compound, case, method, Ru-Cl distance (bond that the reaction breaks) [Å], Ru-Cl Mayer bond order (bond that the reaction breaks), Ru-Si distance (bond that the reaction forms) [Å], Ru-Si Mayer bond order (bond that the reaction forms), Si-Cl distance (bond that the reaction forms) [Å], Si-Cl Mayer bond order (bond that the reaction forms)
saddle point for gas-phase formation of Ru(SiClF2)Cl(CO)3 from RuCl2(CO)3 and SiF2 by insertion, "singlet PES, step 2/2", ωB97X-V, 3.04, 0.19, 2.31, 0.88, 2.08, 1.05